DFT results

Calculations on Mo$_{2}$AsS$_{2}$ (space group P2$_{1}$/m) with PET-OMAD-S (machine-learned potential) yield a polycrystalline shear modulus in the Voigt-Reuss-Hill approximation of 57.75 GPa, a VRH-averaged elastic modulus E of 146.3 GPa, a ν$_{H}$ of 0.267, a longitudinal sound velocity v$_{l}$ (polycrystalline) of 5.241 km/s, a transverse acoustic velocity v$_{T}$ in polycrystalline form of 2.954 km/s and a Debye temperature Θ$_{D}$ from the average sound velocity of 383.5 K.
Calculations on Rb3Lu2ScPo6 (space group C2/m) with LC-ωPBE yield a polycrystalline shear modulus in the Voigt-Reuss-Hill approximation of 18.40 GPa, a VRH-averaged elastic modulus E of 45.84 GPa, a highest Γ-point phonon frequency of the simulation cell of 202.7 cm-1, an excess enthalpy over a mechanical mixture of R-3m RbScPo$_{2}$ and R-3m RbLuPo$_{2}$ of 2.353 meV atom⁻¹, a ν$_{H}$ of 0.246 and a longitudinal sound velocity v$_{l}$ (polycrystalline) of 2.780 km/s.
With PET-OMat-S (machine-learned potential), we obtain for Ce$_{4}$CuPt$_{3}$In$_{2}$ (space group Amm2) a polycrystalline shear modulus in the Voigt-Reuss-Hill approximation of 33.66 GPa, a VRH-averaged elastic modulus E of 89.14 GPa, a highest Γ-point phonon frequency of the simulation cell of 161.2 cm-1, an excess enthalpy over a mechanical mixture of P4/mbm Ce$_{2}$Pt$_{2}$In and P4/mbm Ce$_{2}$Cu$_{2}$In of -16.77 meV atom⁻¹, a ν$_{H}$ of 0.324 and a longitudinal sound velocity v$_{l}$ (polycrystalline) of 3.541 km/s.
Calculations on Pt$_{3}$Cu$_{2}$ (space group R-3m) with PET-MAD-S 1.6 (machine-learned potential) yield a polycrystalline shear modulus in the Voigt-Reuss-Hill approximation of 79.11 GPa, a VRH-averaged elastic modulus E of 211.3 GPa, an elastic stiffness coefficient c$_{11}$ of 345.8 GPa, an elastic stiffness coefficient c$_{12}$ of 148.6 GPa, an elastic stiffness coefficient c$_{13}$ of 153.8 GPa and an elastic stiffness coefficient c$_{33}$ of 323.9 GPa.
Calculations on Y$_{5}$S$_{6}$ (space group C2/m) with MACE-MPA-0 (machine-learned potential) yield a polycrystalline shear modulus in the Voigt-Reuss-Hill approximation of 44.43 GPa, a VRH-averaged elastic modulus E of 109.5 GPa, a ν$_{H}$ of 0.233, a longitudinal sound velocity v$_{l}$ (polycrystalline) of 5.524 km/s, a transverse acoustic velocity v$_{T}$ in polycrystalline form of 3.260 km/s and a Debye temperature Θ$_{D}$ from the average sound velocity of 378.1 K.
Calculations on AgZn2GaTe4 (space group Pm) with PET-MAD-S 1.6 (machine-learned potential) yield a polycrystalline shear modulus in the Voigt-Reuss-Hill approximation of 17.02 GPa, a VRH-averaged elastic modulus E of 45.23 GPa, a highest Γ-point phonon frequency of the simulation cell of 216.3 cm-1, a ν$_{H}$ of 0.328, a longitudinal sound velocity v$_{l}$ (polycrystalline) of 3.428 km/s and a transverse acoustic velocity v$_{T}$ in polycrystalline form of 1.732 km/s.
Calculations on Mg$_{2}$Ni$_{3}$As (space group P6$_{3}$/mmc) with PET-OMat-S (machine-learned potential) yield a polycrystalline shear modulus in the Voigt-Reuss-Hill approximation of 53.67 GPa, a VRH-averaged elastic modulus E of 139.0 GPa, an elastic stiffness coefficient c$_{11}$ of 195.9 GPa, an elastic stiffness coefficient c$_{12}$ of 72.97 GPa, an elastic stiffness coefficient c$_{13}$ of 67.18 GPa and an elastic stiffness coefficient c$_{33}$ of 209.5 GPa.
Calculations on HfAuAl (space group P6$_{3}$/mmc) with PET-OMat-S (machine-learned potential) yield a polycrystalline shear modulus in the Voigt-Reuss-Hill approximation of 52.86 GPa, a VRH-averaged elastic modulus E of 138.6 GPa, an elastic stiffness coefficient c$_{11}$ of 221.7 GPa, an elastic stiffness coefficient c$_{12}$ of 85.08 GPa, an elastic stiffness coefficient c$_{13}$ of 94.52 GPa and an elastic stiffness coefficient c$_{33}$ of 136.2 GPa.
Calculations on Ir$_{3}$Rh$_{5}$ (space group P4/mmm) with MACE-MPA-0 (machine-learned potential) yield a polycrystalline shear modulus in the Voigt-Reuss-Hill approximation of 180.1 GPa, a VRH-averaged elastic modulus E of 460.6 GPa, an elastic stiffness coefficient c$_{11}$ of 609.6 GPa, an elastic stiffness coefficient c$_{12}$ of 184.1 GPa, an elastic stiffness coefficient c$_{13}$ of 252.6 GPa and an elastic stiffness coefficient c$_{33}$ of 526.7 GPa.
With PET-OMat-S (machine-learned potential), we obtain for La$_{2}$YAg$_{6}$Al$_{6}$ (space group Fmmm) a polycrystalline shear modulus in the Voigt-Reuss-Hill approximation of 20.73 GPa, a VRH-averaged elastic modulus E of 57.02 GPa, a highest Γ-point phonon frequency of the simulation cell of 263.2 cm-1, an excess enthalpy over a mechanical mixture of I4/mmm YAg$_{2}$Al$_{2}$ and I4/mmm LaAg$_{2}$Al$_{2}$ of 2.028 meV atom⁻¹, a ν$_{H}$ of 0.375 and a longitudinal sound velocity v$_{l}$ (polycrystalline) of 4.119 km/s.
Calculations on TeSe3O8 (space group C2) with DFT (PBEsol) yield a polycrystalline shear modulus in the Voigt-Reuss-Hill approximation of 20.21 GPa, a VRH-averaged elastic modulus E of 49.91 GPa, a highest Γ-point phonon frequency of the simulation cell of 822.5 cm-1, a longitudinal sound velocity v$_{l}$ (polycrystalline) of 3.463 km/s, a transverse acoustic velocity v$_{T}$ in polycrystalline form of 2.039 km/s and a Debye temperature Θ$_{D}$ from the average sound velocity of 279.0 K.
Calculations on Rb$_{2}$TiBrCl$_{5}$ (space group I4mm) with PET-OMat-S+D3(BJ) (machine-learned potential) yield a polycrystalline shear modulus in the Voigt-Reuss-Hill approximation of 7.23 GPa, a VRH-averaged elastic modulus E of 18.68 GPa, a highest Γ-point phonon frequency of the simulation cell of 322.7 cm-1, an excess enthalpy over a mechanical mixture of Fm-3m Rb$_{2}$TiBr$_{6}$ and Fm-3m Rb$_{2}$TiCl$_{6}$ of 2.439 meV atom⁻¹, a ν$_{H}$ of 0.292 and a longitudinal sound velocity v$_{l}$ (polycrystalline) of 2.809 km/s.
Calculations on Cd$_{5}$ZnS$_{4}$TeSe (space group Pm) with PET-OMat-S (machine-learned potential) yield a polycrystalline shear modulus in the Voigt-Reuss-Hill approximation of 17.60 GPa, a VRH-averaged elastic modulus E of 47.20 GPa, a highest Γ-point phonon frequency of the simulation cell of 273.5 cm-1, an excess enthalpy over a mechanical mixture of Pmm2 Cd$_{5}$ZnS$_{4}$Se$_{2}$ and Pmm2 Cd$_{5}$ZnS$_{4}$Te$_{2}$ of 0.965 meV atom⁻¹, a ν$_{H}$ of 0.341 and a longitudinal sound velocity v$_{l}$ (polycrystalline) of 3.858 km/s.
With SevenNet-l3i5 (machine-learned potential), we obtain for Sn7GeSi6C2 (space group Pm) a polycrystalline shear modulus in the Voigt-Reuss-Hill approximation of 23.16 GPa, a VRH-averaged elastic modulus E of 61.02 GPa, a highest Γ-point phonon frequency of the simulation cell of 747.8 cm-1, an excess enthalpy over a mechanical mixture of R3m Ge$_{4}$Si$_{3}$C and R3m Sn$_{4}$Si$_{3}$C of 3.833 meV atom⁻¹, a ν$_{H}$ of 0.317 and a longitudinal sound velocity v$_{l}$ (polycrystalline) of 4.293 km/s.
With MACE-MPA-0 (machine-learned potential), we obtain for TaPtGe (space group P2$_{1}$/m) a polycrystalline shear modulus in the Voigt-Reuss-Hill approximation of 50.17 GPa, a VRH-averaged elastic modulus E of 135.8 GPa, a ν$_{H}$ of 0.353, a longitudinal sound velocity v$_{l}$ (polycrystalline) of 3.859 km/s, a transverse acoustic velocity v$_{T}$ in polycrystalline form of 1.840 km/s and a Debye temperature Θ$_{D}$ from the average sound velocity of 240.8 K.
Calculations on Mg$_{3}$Cd$_{3}$SSe$_{5}$ (space group Cm) with SevenNet-0 (machine-learned potential) yield a polycrystalline shear modulus in the Voigt-Reuss-Hill approximation of 15.81 GPa, a VRH-averaged elastic modulus E of 42.51 GPa, a highest Γ-point phonon frequency of the simulation cell of 302.8 cm-1, an excess enthalpy over a mechanical mixture of P31m Cd$_{6}$SSe$_{5}$ and P31m Mg$_{6}$SSe$_{5}$ of 4.299 meV atom⁻¹, a ν$_{H}$ of 0.344 and a longitudinal sound velocity v$_{l}$ (polycrystalline) of 3.998 km/s.
Calculations on Cr$_{4}$InAlC$_{2}$ (space group P-6m2) with MACE-MPA-0 (machine-learned potential) yield a polycrystalline shear modulus in the Voigt-Reuss-Hill approximation of 88.84 GPa, a VRH-averaged elastic modulus E of 224.4 GPa, an elastic stiffness coefficient c$_{11}$ of 273.8 GPa, an elastic stiffness coefficient c$_{12}$ of 95.71 GPa, an elastic stiffness coefficient c$_{13}$ of 96.50 GPa and an elastic stiffness coefficient c$_{33}$ of 296.4 GPa.
Calculations on InGa$_{3}$Al$_{2}$P$_{6}$ (space group Pmm2) with GFN1-xTB (tight binding) yield a polycrystalline shear modulus in the Voigt-Reuss-Hill approximation of 36.09 GPa, a VRH-averaged elastic modulus E of 92.70 GPa, a ν$_{H}$ of 0.284 and a theoretical Vickers hardness (H$_{v}$, empirical model) of 5.450 GPa.
With DFT (PBEsol), we obtain for Tl3SbAs2Te6 (space group C2/m) (remark: doubtful: it relaxed to a cell whose proportions differ from the given one's by over 8%) a polycrystalline shear modulus in the Voigt-Reuss-Hill approximation of 22.70 GPa, a VRH-averaged elastic modulus E of 57.07 GPa, a highest Γ-point phonon frequency of the simulation cell of 145.9 cm-1, an excess enthalpy over a mechanical mixture of R-3m TlAsTe$_{2}$ and R-3m TlSbTe$_{2}$ of 4.649 meV atom⁻¹, a ν$_{H}$ of 0.257 and a longitudinal sound velocity v$_{l}$ (polycrystalline) of 3.041 km/s.
With MACE-MPA-0+D3(BJ) (machine-learned potential), we obtain for Au$_{4}$In$_{4}$Te$_{3}$Se$_{5}$ (space group P1) a polycrystalline shear modulus in the Voigt-Reuss-Hill approximation of 9.98 GPa, a VRH-averaged elastic modulus E of 26.78 GPa, a highest Γ-point phonon frequency of the simulation cell of 223.3 cm-1, an excess enthalpy over a mechanical mixture of I-42m AuInTe$_{2}$ and I-42m AuInSe$_{2}$ of -0.489 meV atom⁻¹, a ν$_{H}$ of 0.341 and a longitudinal sound velocity v$_{l}$ (polycrystalline) of 2.433 km/s.
Calculations on Nb$_{3}$Mo$_{2}$CrN$_{6}$ (space group C2/m) with PET-OMat-S (machine-learned potential) (remark: not the ground state) yield a polycrystalline shear modulus in the Voigt-Reuss-Hill approximation of 174.8 GPa, a VRH-averaged elastic modulus E of 435.5 GPa, a ν$_{H}$ of 0.245, a longitudinal sound velocity v$_{l}$ (polycrystalline) of 8.020 km/s, a transverse acoustic velocity v$_{T}$ in polycrystalline form of 4.659 km/s and a Debye temperature Θ$_{D}$ from the average sound velocity of 704.6 K.
With PET-OMat-S (machine-learned potential), we obtain for Ga$_{6}$Al$_{4}$P$_{8}$SbAs (space group Pm) a polycrystalline shear modulus in the Voigt-Reuss-Hill approximation of 43.40 GPa, a VRH-averaged elastic modulus E of 108.1 GPa, a highest Γ-point phonon frequency of the simulation cell of 444.4 cm-1, an excess enthalpy over a mechanical mixture of R3m Ga$_{3}$Al$_{2}$P$_{4}$As and R3m Ga$_{3}$Al$_{2}$P$_{4}$Sb of 1.492 meV atom⁻¹, a ν$_{H}$ of 0.245 and a theoretical Vickers hardness (H$_{v}$, empirical model) of 6.553 GPa.
Calculations on MgGaAs (space group C2) with MACE-MPA-0 (machine-learned potential) (remark: doubtful) yield a polycrystalline shear modulus in the Voigt-Reuss-Hill approximation of 17.03 GPa, a VRH-averaged elastic modulus E of 46.10 GPa, a ν$_{H}$ of 0.354, a longitudinal sound velocity v$_{l}$ (polycrystalline) of 4.334 km/s, a transverse acoustic velocity v$_{T}$ in polycrystalline form of 2.061 km/s and a Debye temperature Θ$_{D}$ from the average sound velocity of 241.6 K.
Calculations on InAl$_{4}$N$_{2}$P$_{3}$ (space group R3m) with SevenNet-l3i5 (machine-learned potential) yield a polycrystalline shear modulus in the Voigt-Reuss-Hill approximation of 26.86 GPa, a VRH-averaged elastic modulus E of 73.13 GPa, an elastic stiffness coefficient c$_{11}$ of 123.9 GPa, an elastic stiffness coefficient c$_{12}$ of 86.79 GPa, an elastic stiffness coefficient c$_{13}$ of 49.88 GPa and an elastic stiffness coefficient c$_{33}$ of 170.3 GPa.
Calculations on Mn$_{3}$Fe$_{3}$Co (space group R3m) with MEAM (force field) (remark: not the ground state) yield a polycrystalline shear modulus in the Voigt-Reuss-Hill approximation of 45.81 GPa, a VRH-averaged elastic modulus E of 125.6 GPa, an elastic stiffness coefficient c$_{11}$ of 244.0 GPa, an elastic stiffness coefficient c$_{12}$ of 127.3 GPa, an elastic stiffness coefficient c$_{13}$ of 112.1 GPa and an elastic stiffness coefficient c$_{33}$ of 263.5 GPa.
Calculations on HfGe$_{6}$C$_{7}$ (space group Imm2) with PET-OMAD-S (machine-learned potential) yield a polycrystalline shear modulus in the Voigt-Reuss-Hill approximation of 96.94 GPa, a VRH-averaged elastic modulus E of 244.2 GPa, a highest Γ-point phonon frequency of the simulation cell of 747.0 cm-1, a ν$_{H}$ of 0.259, a longitudinal sound velocity v$_{l}$ (polycrystalline) of 6.699 km/s and a transverse acoustic velocity v$_{T}$ in polycrystalline form of 3.818 km/s.
With PET-MAD-S 1.6 (machine-learned potential), we obtain for Y$_{2}$Sc$_{3}$GaN$_{6}$ (space group C2/m) a polycrystalline shear modulus in the Voigt-Reuss-Hill approximation of 125.1 GPa, a VRH-averaged elastic modulus E of 300.3 GPa and a ν$_{H}$ of 0.200.
With DFT (PBEsol), we obtain for Ba$_{2}$MgSn$_{6}$ (space group P-3m1) a polycrystalline shear modulus in the Voigt-Reuss-Hill approximation of 17.28 GPa, a VRH-averaged elastic modulus E of 45.64 GPa, an elastic stiffness coefficient c$_{11}$ of 61.31 GPa, an elastic stiffness coefficient c$_{12}$ of 34.46 GPa, an elastic stiffness coefficient c$_{13}$ of 28.52 GPa and an elastic stiffness coefficient c$_{33}$ of 77.18 GPa.
Calculations on PdNiSn (space group P2$_{1}$/m) with PET-OMat-S (machine-learned potential) yield a polycrystalline shear modulus in the Voigt-Reuss-Hill approximation of 40.16 GPa, a VRH-averaged elastic modulus E of 108.9 GPa, a ν$_{H}$ of 0.356, a longitudinal sound velocity v$_{l}$ (polycrystalline) of 4.276 km/s, a transverse acoustic velocity v$_{T}$ in polycrystalline form of 2.022 km/s and a Debye temperature Θ$_{D}$ from the average sound velocity of 268.9 K.
With PET-OMat-S (machine-learned potential), we obtain for Ir$_{2}$MnTe$_{6}$ (space group C2/m) a polycrystalline shear modulus in the Voigt-Reuss-Hill approximation of 44.29 GPa, a VRH-averaged elastic modulus E of 113.6 GPa, a ν$_{H}$ of 0.283, a longitudinal sound velocity v$_{l}$ (polycrystalline) of 3.955 km/s, a transverse acoustic velocity v$_{T}$ in polycrystalline form of 2.176 km/s and a Debye temperature Θ$_{D}$ from the average sound velocity of 251.2 K.
Calculations on Ba4AgIn (space group P4/mmm) with PET-OMat-S (machine-learned potential) yield a polycrystalline shear modulus in the Voigt-Reuss-Hill approximation of 6.50 GPa, a VRH-averaged elastic modulus E of 16.82 GPa, an elastic stiffness coefficient c$_{11}$ of 23.98 GPa, an elastic stiffness coefficient c$_{12}$ of 12.80 GPa, an elastic stiffness coefficient c$_{13}$ of 8.79 GPa and an elastic stiffness coefficient c$_{33}$ of 16.79 GPa.
Calculations on Li$_{6}$VSbO$_{8}$ (space group P2) with SevenNet-l3i5 (machine-learned potential) yield a polycrystalline shear modulus in the Voigt-Reuss-Hill approximation of 45.75 GPa, a VRH-averaged elastic modulus E of 115.0 GPa, a highest Γ-point phonon frequency of the simulation cell of 742.2 cm-1, an excess enthalpy over a mechanical mixture of P2/c Li$_{3}$VO$_{4}$ and P2/c Li$_{3}$SbO$_{4}$ of 8.974 meV atom⁻¹, a ν$_{H}$ of 0.257 and a longitudinal sound velocity v$_{l}$ (polycrystalline) of 6.072 km/s.